Computed values

Crystal & Symmetry & Case & Theory & Closest P···P contact [angstrom] & Minimum interatomic distance r_min for P-Si pairs [angstrom] & Minimum interatomic distance r_min for P-Ni pairs [angstrom] & Closest Si···Si contact [angstrom] & Minimum interatomic distance r_min for Si-Ni pairs [angstrom] & Closest Ni···Ni contact [angstrom] \\
\hline
NiSi & Pnma & randomly placed P atoms on Si sites, 6.2 per 100 lattice sites, or 12% of the Si sites & PBEsol & 2.68 & 2.62 & 2.19 & 2.59 & 2.22 & 2.56 \\